Simulation summary

HSE06 predicts that orthorhombic NaLi2Zr3Rh3Sn3 [Imm2] (at 9 GPa) has a longest Na–neighbour distance in the first coordination sphere of 2.792 Å and a dilatation ΔV/V of -5.747 %.

r2SCAN gives monoclinic NaO2Cl [C2/c] (uniaxially strained by +0.5% along [001]) a longest Na–neighbour distance in the first coordination sphere of 2.497 Å and an avg. transverse strain εT of -0.134 %.